According to HSE, LaBe2H7 (lanthanum beryllium hydride) (R-3) has a computed minimum direct band gap of 4.25 eV.

According to HSE, Na2DyInSe4 (sodium dysprosium indium selenide) (R-3m) (remark: 4f levels left out) has a computed minimum direct band gap of 2.41 eV.

According to HSE, RbZrF5 (P4/mmm) has a computed minimum direct band gap of 8.24 eV, a D_calc of 3.11 g/cm³ and an energy relative to the most stable decomposition products of 22 meV per atom.

According to HSE, beta-AgVO3 (Cm) has a computed minimum direct band gap of 2.87 eV.

At the r2SCAN+U level, Cs3NiO2(O2)2 (P-1) shows a computed minimum direct band gap of 0.74 eV.

According to HSE, LaPO4 (I41/amd) has a computed minimum direct band gap of 7.29 eV. In experiments on LaPO4 (P21/c), the band gap is 8.7 eV.

According to HSE, Ba2Mn3As4 (barium manganese arsenide) (Imm2) has a computed minimum direct band gap of 0.53 eV.

According to HSE, KBa4Bi3O (potassium barium bismuth oxide) (I4/mcm) has a computed minimum direct band gap of 1.43 eV.

At the r2SCAN+U level, orthorhombic CaVO3 shows a computed minimum direct band gap of 0.49 eV.

According to GGA-PBE, NaOH (I4/m) has a computed minimum direct band gap of 3.28 eV.

According to HSE, I2O5 (Fdd2) has a computed minimum direct band gap of 3.94 eV and a computed band gap including spin-orbit coupling of 3.56 eV.

According to HSE, Cs2RuH5 (cesium ruthenium hydride) (C2/m) has a computed minimum direct band gap of 2.62 eV.

According to HSE, moschelite (HgI) (I4/mmm) has a computed minimum direct band gap of 2.41 eV.

According to HSE, Li2ZnGeO4 (Pc) has a computed minimum direct band gap of 5.09 eV.

At the r2SCAN+U level, Na2NiSiO4 (Pc) shows a computed minimum direct band gap of 3.30 eV.

At the HSE level, TlI (thallium iodide) (Cmcm) shows a computed minimum direct band gap of 2.62 eV. Experiment gives it a band gap of 2.79 eV.

According to r2SCAN+rVV10, BeBrF (P21/c) has a computed minimum direct band gap of 6.14 eV.

At the HSE level, Hf3TeSe6 (P21/m) shows a computed minimum direct band gap of 0.91 eV.

At the r²SCAN level, CaO6 (calcium oxide) (I-42d) shows a computed minimum direct band gap of 1.73 eV.

At the HSE level, CaScO2(NO2) (Cmm2) shows a computed minimum direct band gap of 3.48 eV, a D_calc of 2.93 g/cm³ and an energy relative to the most stable decomposition products of 173 meV per atom.

At the r2SCAN+D4 level, (PHClF)(PClF2) (P1) shows a computed minimum direct band gap of 3.72 eV.

According to r²SCAN, 2H-CuAlO2 has a computed minimum direct band gap of 2.82 eV.

According to GGA-PBE, K3I3F10 (Cmmm) has a computed minimum direct band gap of 2.62 eV.

According to HSE, Rb5S2Cl (P21/c) has a computed minimum direct band gap of 2.86 eV.

At the HSE level, K4MgCr2F11 (C2/c) shows a computed minimum direct band gap of 3.33 eV and a D_calc of 2.99 g/cm³.

According to HSE, Ba2Cd(BO3)2 (C2/m) has a computed minimum direct band gap of 5.19 eV.

According to HSE, CsCuBeS2 (cesium copper beryllium sulfide) (Cmme) has a computed minimum direct band gap of 2.88 eV.

According to HSE, MgTiN2 (magnesium titanium nitride) (R-3m) has a computed minimum direct band gap of 2.56 eV.

According to HSE, LiCu2SbS4 (I-42m) has a computed minimum direct band gap of 1.50 eV, a D_calc of 3.91 g/cm³ and an energy relative to the most stable decomposition products of -1 meV per atom.

According to HSE, Ag2HgS2 (silver mercury sulfide) (P21/c) has a computed minimum direct band gap of 1.59 eV.

At the HSE level, Ag7ZrF15 (silver zirconium fluoride) (Cm) shows a computed minimum direct band gap of 2.02 eV and a D_calc of 5.27 g/cm³.

According to HSEsol, LiSnCl3 (lithium tin chloride) (R3c) has a computed minimum direct band gap of 4.58 eV, a D_calc of 3.15 g/cm³ and an energy relative to the most stable decomposition products of 10 meV per atom.